Compound; Symmetry; System; Method; Remark; Result
ZrVI6; P-31m; -; HSE06+D3(BJ); not the ground state; largest atomic spin magnetic moment 2.587 μB
Mg2Cd4Se3Te3; Cm; neutral cadmium vacancy (VCd) (site 1 of 4), 36-atom supercell, referenced to the pure elements; hybrid DFT (HSE06); doubtful: it includes the strain energy of another functional's geometry; E_f 3.93 eV